Calculations on gaseous W(CO)5(NMe3) (name: pentacarbonyl(trimethylamine)tungsten) with ωB97X-D3(BJ) yield a ∠(C–W–N)_max of 178 degrees.